Task: estimate the SevenNet-l3i5 (machine-learned potential) result for Ca3PdIn3Sn2 (P-62m).
Answer: bulk modulus 43 GPa

Q: What does OFR2 give for TiNb$_2$N$_3$ (P$\bar{6}$m2)?
A: The electronic DOS in a window of about ±0.4 eV centered on the Fermi energy is 0.365 states/eV per atom.

Task: estimate the DFT (PBEsol) result for the (010) surface of Sc2ZrCoCu2Al3 (Amm2) (17.0 Å film).
Answer: surface energy per unit area 1.67 J m-2

Task: estimate the HSE06 hybrid DFT result for a neutral lanthanum-on-platinum antisite defect in SrLaPt$_2$P$_2$ (P6$_3$/mmc) (periodic cell with 48 atoms).
Answer: electronic DOS in a window of about ±0.4 eV centered on the Fermi energy 0.243 states/eV per atom